Computed values

compound & system & method & remark & result \\
\hline
clean TiN(100) surface & surface Ti atom (bonded to 5 N, and to Cl of the adsorbate; level with the adsorbate-free surface's top heavy atom; one of 5 alike) beside the adsorbed product of the step MoCl5 → MoCl4* + Cl*, coverage 0.86 per nm² & PBEsol ΔSCF on r2SCAN+rVV10 geometries & its lab check passed, but had no case like this; the product may have lower forms & core-level Ti 2p3/2 binding-energy shift (relative to the substrate's own line) 0.13 eV \\
pristine C54 TiSi₂(001) & surface Ti atom (bonded to H and 7 Si, and to Si of the adsorbate; 0.1 Å above the adsorbate-free surface's top heavy atom) beside intact adsorbed SiH4, coverage 0.64 per nm² & r2SCAN ΔSCF on r2SCAN+rVV10 geometries & its lab check passed, but had no case like this; the thin slab distorts; the surface is metastable, as it has a lower form & core-level Ti 2p3/2 binding-energy shift (relative to the substrate's own line) 0.54 eV; initial-state part of the Ti 2p3/2 shift (relative to the substrate's own line) 0.78 eV; final-state (screening) part of the Ti 2p3/2 shift (relative to the substrate's own line) -0.24 eV \\